Computed values

Compound	System	Method	Remark	(+6/+4) charge transition level above the VBM of orthorhombic Hf0.5Zr0.5O2 [eV]
O vacancy with 2 N in place of 2 O beside it near the interface of orthorhombic Hf0.5Zr0.5O2(100) on amorphous Al2O3	0.0 Å into the amorphous Al2O3 from interface 1	r2SCAN	one site in one model; the glass itself may hold the carrier; involves a charge at which two N have bonded as N2 or its anion; the defect moves or rebonds away from this site; a nearby site is lower; a lower state of another sort isn't counted; includes a wider rearrangement of the stack; its depth differs with its charge; the same calculation in HSE06 missed its lab check	0.93